m-HfO₂(1̄11) with surface chlorine in both bridging (6.9 nm⁻²) and terminal (2.3 nm⁻²) positions, RuO4 adsorbed, 1.31 nm² cell by rev-vdW-DF2//r2SCAN+rVV10 (remark: not checked against measurements; includes the strain of a crowded layer) -> non-dissociative adsorption energy (negative if bound) -0.28 eV
bare TiN(100), bis(acetylacetonato)dicarbonylruthenium adsorbed, 1.78 nm² cell by optB88-vdW//r2SCAN+rVV10 (remark: not checked against measurements; the adsorbed molecule has a nearly broken bond) -> non-dissociative adsorption energy (negative if bound) -3.39 eV